Calculated properties

Within r²SCAN, hexagonal Mn4ZnAlC2 (space group P-6m2) is found to have a rigidity modulus of 102 GPa, an elastic modulus of 248 GPa, a Poisson's ratio (μ) of 0.22, a ρ of 6.12 g/cc, a bulk modulus (K) of 146 GPa and a universal anisotropy index A^U of 0.04.
Within r²SCAN+rVV10, BaCuCrTe3 (space group Cmcm) is found to have a formation enthalpy of -0.88 eV/atom.
Within r²SCAN, CaZrPt (space group P4/nmm) is found to have a R(450 nm) of 26 %, a R(550 nm) of 53 %, a R(633 nm) of 51 % and a R(650 nm) of 51 %.
tetragonal Ti2MnIn (space group P4/mmm) was studied in r²SCAN, where its rigidity modulus equals 51.5 GPa, its elastic modulus equals 130 GPa, its Poisson's ratio (μ) equals 0.26, its ρ equals 6.56 g/cc, its bulk modulus (K) equals 89.5 GPa and its universal anisotropy index A^U equals 0.45.